marcasite-type RuSb2 (Pnnm), neutral Ru-on-Sb antisite, 24-atom cell by PBE (remark: doubtful: the moment doesn't fit the electron count, so bands are partly filled on this k-mesh) => total magnetization of the cell 1.109 μB, max. atomic spin moment ms 0.730 μB
orthorhombic Sb2SSeI2 (Pmn21, #31), Si_Sb (3-fold site), 1 in 8 by r2SCAN+D3(BJ) => total magnetization of the cell 1 μB, max. atomic spin moment ms 0.249 μB
trigonal SnSi5C6 (P3m1, #156), N_C (site 6 of 6), 1 in 24 by SCAN (remark: doubtful) => total magnetization of the cell 0.125 μB, max. atomic spin moment ms 0.007 μB
γ-Ge3N4, C_N, 12.5% C by SCAN => total magnetization of the cell 1 μB, max. atomic spin moment ms 0.207 μB
2H-WSSe (P63mc), Re substituting for W, 1 in 8 by r2SCAN0 (remark: doubtful) => total magnetization of the cell 0.500 μB, max. atomic spin moment ms 0.264 μB
orthorhombic ZnO (Imm2, #44), N_O, under -4.5% of biaxial strain in the (110) plane, 25% N by PBE (remark: doubtful) => total magnetization of the cell 0.163 μB, max. atomic spin moment ms 0.029 μB
beta-Si3N4 (P63/m, #176), neutral V_N (site 1 of 2), 28-atom cell by PBE => total magnetization of the cell 1 μB, max. atomic spin moment ms 0.051 μB
SnSSe (R3m), neutral Sn vacancy (site 2 of 2), 24-atom cell by LDA (remark: doubtful: the moment doesn't fit the electron count, so bands are partly filled on this k-mesh) => total magnetization of the cell 2.233 μB, max. atomic spin moment ms 0.371 μB
tetragonal Zr3TiO8 (I-42m, #121), neutral V_Zr (8-fold site), 24-atom cell by PBE => total magnetization of the cell 4 μB, max. atomic spin moment ms 0.471 μB
rhombohedral ScInN2 (R-3m, #166), Ti_Sc, 1 in 7 by mBJ (remark: doubtful) => total magnetization of the cell 1 μB, max. atomic spin moment ms 0.760 μB
tetragonal WO3 (P4/ncc, #130), N_O (next to 1 W), 4.17% N by r2SCAN => total magnetization of the cell 1 μB
monoclinic Na2TaO3 (C2/m, #12), Ca_Na (site 2 of 3), 1 in 12 by PBEsol (remark: doubtful: the moment doesn't fit the electron count, so bands are partly filled on this k-mesh) => total magnetization of the cell 0.801 μB, max. atomic spin moment ms 0.052 μB
orthorhombic LaYAl2O6 (Imm2, #44), Hg_Al, 1 in 8 by LDA => total magnetization of the cell 1 μB, max. atomic spin moment ms 0.178 μB
trigonal AlGa3N4 (P3m1, #156), neutral V_Al, 32-atom cell by r2SCAN => total magnetization of the cell 3 μB, max. atomic spin moment ms 0.601 μB
CuAu-ordered InGaSb2, neutral Sb_Ga, 32-atom cell by PBE (remark: doubtful) => total magnetization of the cell 0.464 μB, max. atomic spin moment ms 0.103 μB
orthorhombic SiSn (Pmm2, #25), As_Sn (site 3 of 4), 25% As by r2SCAN (remark: doubtful) => total magnetization of the cell 0.259 μB, max. atomic spin moment ms 0.086 μB
monoclinic InAl3N4 (Cm, #8), neutral V_Al (site 1 of 3), 32-atom cell by PBEsol (remark: doubtful: the moment doesn't fit the electron count, so bands are partly filled on this k-mesh) => total magnetization of the cell 1.71 μB, max. atomic spin moment ms 0.422 μB
cubic Na3OCl (Pm-3m, #221), S_Cl, 1 in 8 by PBEsol => total magnetization of the cell 1 μB, max. atomic spin moment ms 0.191 μB
orthorhombic MnZnF4 (Cmmm, #65), neutral V_F (next to 2 Mn and 1 Zn), 24-atom cell by revPBE => total magnetization of the cell 19 μB, max. atomic spin moment ms 4.644 μB
monoclinic Ba2LaNbO6 (C2/m, #12), F_O (4-fold site), 16.7% F by LDA (remark: doubtful: the moment doesn't fit the electron count, so bands are partly filled on this k-mesh) => total magnetization of the cell 0.745 μB, max. atomic spin moment ms 0.489 μB
M'-YTaO4, neutral V_Ta, 24-atom cell by PBE => total magnetization of the cell 5 μB, max. atomic spin moment ms 0.887 μB
trigonal BaSr2O3 (P-3m1, #164), neutral V_Sr, 24-atom cell by PBE => total magnetization of the cell 2 μB, max. atomic spin moment ms 0.194 μB
rhombohedral Al5P4As (R3m, #160), S_P (site 1 of 4), 1 in 12 by r2SCAN (remark: doubtful) => total magnetization of the cell 0.111 μB, max. atomic spin moment ms 0.010 μB
orthorhombic Sn2S3Se (Ima2, #46), Ga_Sn (next to 4 S and 2 Se), 1 in 8 by HSE06 (remark: doubtful) => total magnetization of the cell 0.000 μB, max. atomic spin moment ms 0.170 μB